Simulation summary

We ran MS-B86bl on a (010)-oriented surface of Au2ThK2Te4 (space group C2/m, #12) (9.1 Å thin film) (remark: doubtful: it includes the strain energy of another functional's geometry) and found that its surface energy is 0.45 J/m2. When a (110)-oriented surface of Cd2Ba (space group Imma, #74) (8.8 Å thin film) is calculated with DFT-HSE06 (remark: doubtful: it includes the strain energy of another functional's geometry), the surface energy is 0.58 J/m2. When a (100)-oriented surface of Co3Mo (space group Pmmn, #59) (4.0 Å thin film) is calculated with optB88-vdW (remark: doubtful: it includes the strain energy of another functional's geometry), the surface energy is 2.79 J/m2. We ran WC on the (010) surface of Mg3Zn3Ga2 (space group Cmcm) (10.2 Å film) (remark: doubtful: it includes the strain energy of another functional's geometry) and found that its surface energy is 0.98 J/m2. We ran HISS on the (010) surface of BaSbAs (space group P21/m) (6.4 Å film) (remark: doubtful: it includes the strain energy of another functional's geometry) and found that its surface energy is 0.62 J/m2. When a (100)-oriented surface of AuPd (space group Pmma, #51) (7.0 Å thin film) is calculated with DFT-HSE06 (remark: doubtful: it includes the strain energy of another functional's geometry), the surface energy is 1.07 J/m2. When a (11-20)-oriented surface of AlAuHf (space group P6_3/mmc, #194) (8.9 Å thin film) is calculated with DFT-r2SCAN, the surface energy is 1.81 J/m2. When a (11-20)-oriented surface of NbZr2HfN4 (space group R-3m, #166) (4.8 Å thin film) is calculated with PET-OMat-S (machine-learned potential), the surface energy is 2.31 J/m2. We ran BEEF-vdW on the (110) surface of SrWO4 (space group Cmc21) (3.7 Å film) (remark: doubtful: it includes the strain energy of another functional's geometry) and found that its surface energy is 0.33 J/m2. When a (010)-oriented surface of In4PdIrBa2 (space group Amm2, #38) (11.3 Å thin film) is calculated with DFT-r2SCAN, the surface energy is 0.90 J/m2. When a (11-20)-oriented surface of AlGa2BAs4 (space group R3m, #160) (9.6 Å thin film) is calculated with DFT-PBEsol, the surface energy is 0.57 J/m2. We ran DFT (LDA) on a (100)-oriented surface of Ru2YGeSi (space group I4mm, #107) (8.3 Å thin film) (remark: doubtful: it includes the strain energy of another functional's geometry) and found that its surface energy is 2.41 J/m2. We ran DFT-PBEsol on a (110)-oriented surface of ZnPdRhMg (space group F-43m, #216) (6.4 Å thin film) and found that its surface energy is 1.66 J/m2. When the (11-20) surface of SrCaNF (space group R3m) (7.2 Å film) is calculated with r2SCAN+SOC, the surface energy is 1.06 J/m2. When a (100)-oriented surface of Cu3Ag4 (space group I4mm, #107) (5.6 Å thin film) is calculated with DFT-PBEsol (remark: doubtful: the cells may differ in a second way, such as a distortion that only some of them made, so their differences needn't come from the stated change), the surface energy is 1.28 J/m2. When a (100)-oriented surface of ordered In0.5Ga0.5As (space group P-4m2, #115) (14.5 Å thin film) is calculated with HISS (remark: doubtful: it includes the strain energy of another functional's geometry), the surface energy is 0.65 J/m2.